## Ti2W2C3 (C2/m)
r²SCAN results
mass density: 10.54 g/cm³
cohesive energy per atom: 7.46 eV atom⁻¹
DOS(EF): 0.32 per eV per atom

## TbRhSi₃ (No. 107)
r²SCAN results
mass density: 6.82 g/cm³
energy relative to the most stable decomposition products: 8 meV per atom
DOS(EF): 0.29 per eV per atom

## RbTa₃SnSb₄ (No. 191)
r2SCAN+rVV10 results
mass density: 7.86 g/cm³
energy relative to the most stable decomposition products: 26 meV per atom
cohesive energy per atom: 4.76 eV atom⁻¹
DOS(EF): 0.22 per eV per atom

## BaB₄N₄Te (No. 11)
r2SCAN+rVV10 results
mass density: 4.00 g/cm³
cohesive energy per atom: 6.40 eV atom⁻¹